DFT results

Compound & Case & Method & Remark & Bond dissociation energy (BDE) at 0 K [eV] \\
\hline
gas-phase dissociation GeMe3(SMe) → GeMe2(SMe) + CH3 & - & ωB97M-V//ωB97X-D3(BJ) & not checked against measurements & 3.33 \\
the gas-phase dissociation NbO2Cl → NbO2 + Cl & - & B2GP-PLYP-D3(BJ)//ωB97X-D3(BJ) & not checked against measurements & 4.68 \\
unimolecular decomposition of BiI$_2$(g) to BiI(g) and I(g) & - & ωB97M-V//ωB97X-D3(BJ) & not checked against measurements & 1.62 \\
unimolecular decomposition of ReO$_3$(OH)(g) to ReO$_2$(OH)(g) and O(g) & - & r2SCAN-D4//ωB97X-D3(BJ) & not checked against measurements & 6.36 \\
gas-phase dissociation AlCpMe2 → AlMe2 + Cp & - & ωB97M-V//ωB97X-D3(BJ) & not checked against measurements & 3.51 \\
unimolecular decomposition of CFCl$_2$Br(g) to CFCl$_2$(g) and Br(g) & - & ωB97M-V//ωB97X-D3(BJ) & not checked against measurements & 2.48 \\
reaction Si(SiH$_3$)$_2$(g) → Si(SiH$_3$)(g) + SiH$_3$(g) & - & PBE0-D3(BJ)//ωB97X-D3(BJ) & not checked against measurements & 2.65 \\
reaction In(OAc)$_2$(g) → In(OAc)(g) + OAc(g) & - & PBE0-D3(BJ)//ωB97X-D3(BJ) & not checked against measurements & 1.99 \\
the gas-phase dissociation SeH(NMe2) → SeH + NMe2 & - & PBE0-D3(BJ)//ωB97X-D3(BJ) & not checked against measurements & 1.95 \\
reaction Ta(GeH$_3$)Cl$_4$(g) → TaCl$_4$(g) + GeH$_3$(g) & - & B2GP-PLYP-D3(BJ)//ωB97X-D3(BJ) & not checked against measurements & 2.04 \\
the gas-phase dissociation TiF2(NMe2) → TiF2 + NMe2 & - & CCSD(T)//ωB97X-D3(BJ) & not checked against measurements & 3.92 \\
gas-phase dissociation InMe(nBu) → In(nBu) + CH3 & - & CCSD(T)//ωB97X-D3(BJ) & not checked against measurements & 1.08 \\
gas-phase dissociation Mo(iPr)Cl5 → Mo(iPr)Cl4 + Cl & - & PBE0-D3(BJ)//ωB97X-D3(BJ) & not checked against measurements & 1.48 \\
the gas-phase dissociation SiF3(NHMe) → SiF3 + NHMe & - & ωB97M-V//ωB97X-D3(BJ) & not checked against measurements & 4.85 \\
gas-phase dissociation InH2Et → InHEt + H & - & PBE0-D3(BJ)//ωB97X-D3(BJ) & not checked against measurements & 2.87 \\
the gas-phase dissociation PhEt → C8H9 (SMILES C[CH]c1ccccc1) + H & parent molecule: ethylbenzene & ωB97M-V//ωB97X-D3(BJ) & not checked against measurements & 3.70 \\
the gas-phase dissociation ZrEtCl3 → ZrEtCl2 + Cl & - & CCSD(T)//ωB97X-D3(BJ) & not checked against measurements & 5.10 \\
gas-phase dissociation thiophene → C4H3S (SMILES [c]1ccsc1) + H & - & CCSD(T)//ωB97X-D3(BJ) & not checked against measurements & 4.93 \\
unimolecular decomposition of SiFClBrI(g) to SiFClBr(g) and I(g) & - & PBE0-D3(BJ)//ωB97X-D3(BJ) & not checked against measurements & 3.11 \\
gas-phase dissociation Mo(NtBu)2Br2 → Mo(NtBu)2Br + Br & - & ωB97M-V//ωB97X-D3(BJ) & not checked against measurements & 3.45 \\
unimolecular decomposition of WSF$_4$(g) to WF$_4$(g) and S(g) & - & ωB97M-V//ωB97X-D3(BJ) & not checked against measurements & 4.63 \\
gas-phase dissociation As(iPr)Cl2 → As(iPr)Cl + Cl & - & CCSD(T)//ωB97X-D3(BJ) & not checked against measurements & 3.31 \\
gas-phase dissociation ZrCl2(NEtMe) → ZrCl(NEtMe) + Cl & - & r2SCAN-D4//ωB97X-D3(BJ) & not checked against measurements; a ground state's spin is unsure & 5.38 \\
gas-phase dissociation iPr-amd → (CH3)2CHNCNCH(CH3)2 + CH3 & parent molecule: the neutral radical of the N,N'-diisopropylacetamidinato ligand & PBE0-D3(BJ)//ωB97X-D3(BJ) & not checked against measurements & 1.12 \\
reaction ReO$_2$(OH)(g) → ReO$_2$(g) + OH(g) & - & ωB97M-V//ωB97X-D3(BJ) & not checked against measurements & 5.25 \\
unimolecular decomposition of AlH$_2$(NH$_2$)(g) to AlH(NH$_2$)(g) and H(g) & - & CCSD(T)//ωB97X-D3(BJ) & not checked against measurements & 3.66 \\
loss of one Ir atom from Ir(PH$_3$) to give PH$_3$ in the gas phase & - & ωB97M-V//ωB97X-D3(BJ) & not checked against measurements; includes a large, rough spin-orbit shift & 1.95 \\
unimolecular decomposition of SnH$_2$Cl(g) to SnH$_2$(g) and Cl(g) & - & B2GP-PLYP-D3(BJ)//ωB97X-D3(BJ) & not checked against measurements & 2.80 \\
the gas-phase dissociation VMe4 → VMe3 + CH3 & - & CCSD(T)//ωB97X-D3(BJ) & not checked against measurements; some of this molecule's thresholds have a large triples correction & 2.42 \\
the gas-phase dissociation AlCl(PH3) → Al(PH3) + Cl & - & ωB97M-V//ωB97X-D3(BJ) & not checked against measurements & 5.15 \\
gas-phase dissociation ReO(OMe) → Re(OMe) + O & - & ωB97M-V//ωB97X-D3(BJ) & not checked against measurements & 6.90 \\
unimolecular decomposition of ZrF$_2$(OH)$_2$(g) to ZrF(OH)$_2$(g) and F(g) & - & B2GP-PLYP-D3(BJ)//ωB97X-D3(BJ) & not checked against measurements & 6.69 \\